With r2SCAN with semicore states, we obtain for a Zn atom (bonded to 4 O at 1.87 to 2.03 Å) in a-InGaZnO<sub>4</sub> cooled at a rate of 270 × 10¹² K/s (pristine, quenched model 1) (remark: such values missed their lab check; a learned potential made the glass) a quadrupole coupling C_Q of ⁶⁷Zn of 22.4 MHz.